Al2 Ga1 P3 (space group Cmc2₁), Cmc21 site ordering, fraction of unlike pairs = 44% by MACE-MPA-0 (machine-learned potential) -> formation energy -0.56 eV atom⁻¹
Cu1 Ni1 Pd1 Sn1 (space group F4̄3m) by GGA-PBEsol -> formation energy -0.17 eV atom⁻¹
Bi2 Fe1 O6 Sc1 (space group R3) by GGA-PBE -> formation energy -1.77 eV atom⁻¹
Cd1 Mg3 Se6 Zn2 (space group P3m1) by GGA-PBEsol -> formation energy -0.90 eV atom⁻¹
B8 Fe1 Re1 (space group C2/m) by PET-OMat-S (machine-learned potential) -> formation energy -0.09 eV atom⁻¹
N2 Nb1 Ti1 (space group I4₁/amd) by GGA-PBE -> formation energy -1.38 eV atom⁻¹
MoVS2Se2 (space group P-6m2) by PET-OMat-S (machine-learned potential) (remark: doubtful: it includes the strain energy of another functional's geometry) -> formation energy -0.75 eV atom⁻¹
TaSnS3Se (space group P3m1) by SevenNet-l3i5 (machine-learned potential) (remark: doubtful: it includes the strain energy of another functional's geometry) -> formation energy -0.48 eV atom⁻¹
Mg1 O4 Sn1 Zn1 (space group Imma) by GGA-PBEsol -> formation energy -1.93 eV atom⁻¹
Ag1 Al1 S1 Te1 (space group Pmm2) by AM05 -> formation energy -0.27 eV atom⁻¹
Ge1 S1 Se1 (space group P2/m) by GGA-PBEsol (remark: doubtful: it includes the strain energy of another functional's geometry) -> formation energy -0.20 eV atom⁻¹
Al1 Ga1 N1 Sb1 (space group Pmm2) by GGA-PBEsol -> formation energy -0.17 eV atom⁻¹